Computed values

| Crystal | Symmetry | Theory | Energy of formation [eV/atom] |
|---|---|---|---|
| Zn₂Ca₃Ge₃ | Cmcm, orthorhombic | r2SCAN | -0.6 |